Computed values

[r2SCAN with HSE06 band edges] monoclinic PtAgO2 [P2/m], F incorporated on the O sublattice, chemical potentials from equilibrium with the decomposition products, lattice site 2n (0.41, 0.5, 0.77): defect formation energy at mid-gap = 1.78 eV